{"formula": "substrate-free HfO2 film 6 cation layers thick, cut parallel to the (100) plane of the antipolar Pbca crystal", "case": "Miller indices referred to a 10.0 × 5.2 × 5.0 Å cell, NH substituted for O, 1 per 26 Å² surface cell on each side", "xc": "r2SCAN+rVV10", "remark": "not checked against measurements", "interlayer separation Δz between cation planes 1 and 2 (plane 1 at the surface, two-face average) [angstrom]": 2.530, "interlayer separation Δz between cation planes 2 and 3 (plane 1 at the surface, two-face average) [angstrom]": 2.679, "interlayer separation Δz between cation planes 3 and 4 (plane 1 at the surface, two-face average) [angstrom]": 2.307}
{"formula": "bare RuAl(110)", "case": "surface Ru atom (bonded to H, 6 Al and 4 Ru, and to C of the adsorbate; level with the adsorbate-free surface's top heavy atom) beside reacted HfCp(NMe2)3 (split into C11H22HfN3 (on Al and Ru) and H (on Ru)), coverage 1.00 per nm²", "xc": "RPBE ΔSCF on r2SCAN+rVV10 geometries", "remark": "its lab check passed, but had no case like this; its calibration, in a metal, may not carry over; other products may be lower", "Ru 3d5/2 binding energy (referenced to the Fermi level, calibrated to one measured line) [eV]": 278.68}
{"formula": "amorphous In-Ga-Zn oxide (In:Ga:Zn = 3:2:1)", "case": "In atom (bonded to 5 O and 1 H; to 6 O without the defect; 2.12 Å from the defect) at an O vacancy holding one H (charge +1; as H on metal; the missing O was bonded to 3 In and 1 Ga; nearest metals In at 1.9 Å, In at 2.2 Å, In at 2.6 Å, Ga at 2.7 Å and In at 3.8 Å)", "xc": "HSE06 on r2SCAN geometries", "remark": "such values missed their lab check, which had only other elements; a learned potential made the glass; the sign means little, as η is near 1", "¹¹⁵In quadrupolar coupling constant C_Q [MHz]": -166}
{"formula": "wurtzite AlN with Y on 33.3% of the cation sites", "case": "(0001) film at +1% biaxial strain, one quasi-random Al32Y16N48 cell, single domain", "xc": "r2SCAN+rVV10", "clamped-ion piezoelectric constant e33 [C m⁻²]": -0.46, "internal-strain contribution to the piezoelectric constant e33 [C m⁻²]": 2.71, "frozen-ion elastic constant C33 [GPa]": 345}
{"formula": "reaction MoCp(CO)(NO)* → Mo(CO)(NO)* + (Cp)* on Mo(110)", "xc": "r2SCAN+rVV10//rev-vdW-DF2", "remark": "the same calculation in rev-vdW-DF2 missed its lab check; a much lower path may exist; an earlier saddle may be higher; no saddle, and the path may rise further", "ΔE_max of the proposed path vs. adsorbed reactant [eV]": 2.11}
{"formula": "gaseous GaMe3(NMe3)", "case": "name: trimethyl(trimethylamine)gallium", "xc": "ωB97M-V without VV10//ωB97X-D3(BJ)", "dipole moment [D]": 4.19}
{"formula": "dissociative ionization of gaseous Sc(SH)2 to Sc(SH)⁺ + SH + 2e⁻ by electron impact", "xc": "ωB97M-V//ωB97X-D3(BJ)", "remark": "not checked against measurements", "thermochemical threshold at 0 K [eV]": 10.06}
{"formula": "amorphous In-Ga-Zn oxide (In:Ga:Zn = 3:1:2)", "case": "O atom (bonded to 3 In; to 4 In without the defect; 1.53 Å from the defect) at interstitial H (charge +1; as a hydroxyl; nearest metals Zn at 2.3 Å, Zn at 2.3 Å, Zn at 2.5 Å, In at 2.6 Å and In at 2.7 Å)", "xc": "r2SCAN", "remark": "not checked against measurements; a learned potential made the glass; without the cell's charged background, about 0.2 eV higher per unit of positive charge; with the core hole its sign may differ", "O 1s BE shift (initial state only) vs. mean O BE of the defect-free film [eV]": -0.16, "initial-state contribution to the O 1s binding energy shift, referenced to the same atom with no defect present [eV]": 0.06}
{"formula": "gaseous AsOCl", "case": "name: chlorooxoarsenic", "xc": "B2GP-PLYP-D3(BJ)//ωB97X-D3(BJ)", "remark": "not checked against measurements", "ionization energy without geometry relaxation [eV]": 11.19, "IE_ad [eV]": 10.88, "electron affinity (vertical) [eV]": 1.32, "electron affinity E(optimized neutral) − E(optimized anion) [eV]": 1.67, "first VDE of the corresponding monoanion [eV]": 1.82}
{"formula": "amorphous Si3N4 with 4.3×10¹⁴ cm⁻² NH2 and 4.3×10¹⁴ cm⁻² NH", "case": "tetrakis(ethylmethylamido)hafnium adsorbed on a full inhibitor layer of acetic acid (bound by AcOH + NH2* → C2H3O2* + NH3; 4.3 per nm²), slab cell with a surface area of 1.16 nm²", "xc": "r2SCAN+rVV10", "remark": "crowded by its periodic images; one patch of a glass that a learned potential made; the slab has a lower form", "minimum Hf(molecule)–H(inhibitor) distance [angstrom]": 3.29, "z-position of the precursor Hf relative to the top heavy atom of the undisturbed layer [angstrom]": 2.3, "Bader net charge of the adsorbate [e]": 0.02}
{"formula": "threefold-coordinated (sp²) amorphous BN", "case": "one Xe atom, migration bottleneck of one amorphous cell, 8 B and 8 N in the ring, nearest atom of the unperturbed glass 2.44 Å from the centre, shortest contact Xe···B = 2.63 Å, at the saddle point", "xc": "r2SCAN+rVV10", "remark": "the glass is a bond-switching model", "highest harmonic frequency from the guest-only partial Hessian [cm^-1]": 180, "harmonic vibrational frequency of the guest's 2nd highest mode with the glass atoms frozen [cm^-1]": 160}
{"formula": "sigma-5 (210)[001] symmetric tilt grain boundary in fcc Rh with Co impurity", "case": "one Rh atom replaced by solute per 0.81 nm² of GB, 1.2 Å from the boundary plane", "xc": "r2SCAN", "remark": "this method missed its lab check", "segregation energy relative to a substitutional site in bulk Rh (negative = favorable segregation) [eV]": -0.26}
{"formula": "amorphous In-Ga oxide (In:Ga = 1:1)", "xc": "DD-PBE0", "remark": "a learned potential made the glass; larger cells give narrower gaps", "computed E_g (incl. band tails) [eV]": 3.60}
{"formula": "reaction SbCl5(g) + e⁻ → SbCl4⁺(g) + Cl(g) + 2e⁻", "xc": "ωB97M-V//ωB97X-D3(BJ)", "remark": "not checked against measurements", "thermochemical threshold at 0 K [eV]": 10.59}
{"formula": "Si2ON2", "sg": "Cmc21", "case": "interstitial W, with the pure elements as reservoirs", "xc": "HSE06", "remark": "a lower state may be missing; a hybrid suits this metal reservoir poorly; not checked against measurements", "ΔE_f(q = -1) with the Fermi energy at the VBM [eV]": 12.11, "ΔE_f(q = -2) with the Fermi energy at the VBM [eV]": 17.48, "ΔE_f(q = -3) with the Fermi energy at the VBM [eV]": 23.05, "ΔE_f(q = -4) with the Fermi energy at the VBM [eV]": 29.62}
{"formula": "reaction Ti(N(CH3)2)3* → Ti(N(CH3)2)2* + N(CH3)2* on Si-terminated C54-TiSi2(111)", "xc": "optB88-vdW//rev-vdW-DF2", "remark": "the same calculation in rev-vdW-DF2 missed its lab check; no saddle, as the path falls straight to the products", "ΔE_max of the proposed path vs. adsorbed reactant [eV]": 0.24}